Calculated properties

Q: What does hybrid DFT (HSE06) give for (CF)_S in free-standing monolayer 2H-WS₂?
A: The equilibrium charge state at midgap is -1 e, the highest stable charge state is 0.00 e and the smallest stable q (signed) is -1 e.

Task: estimate the r2SCAN+rVV10//rev-vdW-DF2 result for the reaction SiCH3* + H* → CH4* + Si* on Si-terminated tetragonal MoSi2(112) precovered with 14.5 O per nm² (1.24 nm² cell) (remark: the same calculation in rev-vdW-DF2 missed its lab check on clean surfaces' barriers; the surface itself rearranges; the layer rearranges into a higher form than its reference, and a lower one may exist; the layer has a lower arrangement that the search missed; may include a further rebuilding of the surface).
Answer: reverse barrier height, Eb,rev, from products at infinite separation on the surface 1.61 eV

Q: What does ωB97X-D3(BJ) give for the reactant complex of the gas-phase ligand exchange Al(CH3)2Cl + Si(CH3)3(N(CH3)2) → Al(N(CH3)2)(CH3)2 + SiCl(CH3)3 (singlet)?
A: The r(Al–Cl) of the scissile bond is 2.17 Å, the MBO(Al–Cl) for the bond broken during the reaction is 0.97, the r(Si–N) of the scissile bond is 1.83 Å, the MBO(Si–N) for the bond broken during the reaction is 0.82, the r_Al–N (bond formed during the reaction) is 2.04 Å and the MBO of the Al–N bond that forms in the reaction is 0.49.

Q: What does rev-vdW-DF2 give for atomic I adsorbed on Al-terminated γ-TiAl(110) precovered with 17.5 Al per nm² (1.37 nm² cell)?
A: The shortest I-Al distance (adsorbate I, surface Al) is 2.75 Å.